aqueous-phase [Cu(H3SiO4)2]−, linear, singlet, ligand bound by 2 O, protonated at O ×6; ligand, in any protonation state: silicate
functional: B3LYP-D4/C-PCM with no outer waters
Cu-O(ligand) coordination bond length: 1.862 Å